First-principles data

formula & symmetry & system & theory & result \\
\hline
CoIrLaSi$_2$ & I$\bar{4}$m2, tetragonal & nickel at the cobalt position, 1/5 substitution & r2SCAN meta-GGA & unit-cell parameter a 4.031 Å; lattice constant c 10.43 Å; avg. dopant–NN distance (4 neighbors) 2.397 Å; relative change in volume per atom 0.117 % \\
C$_2$O$_4$Sn & C2/c, monoclinic & arsenic at the tin position, 1/6 substitution & r²SCAN+rVV10 & unit-cell parameter a 10.23 Å; unit-cell parameter b 5.406 Å; lattice constant c 8.188 Å; avg. dopant–NN distance (4 neighbors) 1.967 Å; relative change in volume per atom -0.966 % \\
AsS$_2$Sc$_3$ & P$\bar{3}$m1, trigonal & phosphorus at the arsenic position, 1/4 substitution & r2SCAN meta-GGA & unit-cell parameter a 3.743 Å; lattice constant c 9.146 Å; avg. dopant–NN distance (6 neighbors) 2.614 Å; relative change in volume per atom -0.690 % \\
ordered Mg$_{0.5}$Cd$_{0.5}$S & Pmmn, orthorhombic & - & r2SCAN meta-GGA & unit-cell parameter a 3.774 Å; unit-cell parameter b 5.330 Å; lattice constant c 7.572 Å \\
Ag$_4$AlMg$_3$ & R$\bar{3}$m, rhombohedral & - & r2SCAN meta-GGA & unit-cell parameter a 4.611 Å; lattice constant c 22.68 Å \\
CuGe$_2$Mg$_3$Sc$_3$ & P31m, trigonal & antimony at the germanium position, 1/6 substitution & r2SCAN meta-GGA & unit-cell parameter a 7.035 Å; lattice constant c 4.051 Å; avg. dopant–NN distance (9 neighbors) 2.941 Å; relative change in volume per atom 1.894 % \\
CuK$_2$Sb & Cmcm, orthorhombic & sulfur at the antimony position, 1/8 substitution & r2SCAN meta-GGA & unit-cell parameter a 10.42 Å; unit-cell parameter b 7.836 Å; lattice constant c 6.229 Å; avg. dopant–NN distance (2 neighbors) 2.291 Å; relative change in volume per atom -2.207 % \\
Ag$_4$Pd$_5$Pt & P4/mmm, tetragonal & nickel at the palladium position (site 1 of 3), 1/20 substitution & r2SCAN meta-GGA & unit-cell parameter a 2.797 Å; lattice constant c 20.11 Å; avg. dopant–NN distance (12 neighbors) 2.797 Å; relative change in volume per atom -0.423 % \\
SrWO4 & C2/c & Pt substituting for W, 1 in 4 & r2SCAN meta-GGA & unit-cell parameter a 7.364 Å; unit-cell parameter b 11.58 Å; lattice constant c 5.117 Å; avg. dopant–NN distance (4 neighbors) 1.893 Å; relative change in volume per atom -3.223 % \\
Sc5InGaN7 & R3m & Ti substituting for Sc (site 3 of 5), 20% Ti & r2SCAN meta-GGA & unit-cell parameter a 3.149 Å; lattice constant c 53.89 Å; avg. dopant–NN distance (6 neighbors) 2.170 Å; relative change in volume per atom -2.887 % \\
Al$_5$AsP$_3$Sb & R3m, rhombohedral & - & r2SCAN meta-GGA & unit-cell parameter a 3.996 Å; lattice constant c 49.10 Å \\
CaAu6Zn6 & C2/m & Ag substituting for Zn (site 2 of 2), 1 in 12 & r2SCAN meta-GGA & unit-cell parameter a 10.39 Å; unit-cell parameter b 9.322 Å; lattice constant c 5.217 Å; avg. dopant–NN distance (10 neighbors) 2.759 Å; relative change in volume per atom 1.293 % \\